Calculated properties

Calculations on Li<sub>5</sub>NIBr [Imm2, #44] with r²SCAN yield a hole mass along the a-axis of 3.0 mₑ and a m<sub>h</sub>* along c of 12 mₑ.
Calculations on Na<sub>6</sub>PbO<sub>5</sub> [I4mm, #107] with r²SCAN yield a hole effective mass in the ab plane of 3.0 mₑ and a m<sub>h</sub>* along c of 12 mₑ.
Calculations on Zn<sub>2</sub>VO<sub>3</sub>(PO<sub>4</sub>) [Cm, #8] with r²SCAN yield a hole effective mass m<sub>h</sub>* at 21° to the [101] axis of 1.1 mₑ, a m<sub>h</sub>* along b of 1.6 mₑ and a hole effective mass m<sub>h</sub>* at 4° to the [10−1] axis of 5.6 mₑ.
With r²SCAN, we obtain for Cu3RhO6 [R3] a hole effective mass in the ab plane of 2.1 mₑ and a m<sub>h</sub>* along c of 1.4 mₑ.
Calculations on MgTe [P6<sub>3</sub>/m, #176] with r2SCAN+rVV10 yield a hole effective mass in the ab plane of 3.8 mₑ and a m<sub>h</sub>* along c of 0.54 mₑ.
Calculations on TlYP<sub>2</sub>Se<sub>6</sub> [P2<sub>1</sub>, #4] with r2SCAN+rVV10 yield a hole mass along the a-axis of 0.62 mₑ, a m<sub>h</sub>* along b of 1.4 mₑ and a m<sub>h</sub>* along c of 2.7 mₑ.
With r²SCAN, we obtain for CsCdRhF<sub>6</sub> [Imma, #74] a hole mass along the a-axis of 1.8 mₑ and a m<sub>h</sub>* along b of 25 mₑ.
Calculations on ZnMn<sub>2</sub>F<sub>6</sub> [P4<sub>2</sub>/mnm, #136] with r2SCAN+U yield a hole effective mass in the ab plane of 2.8 mₑ.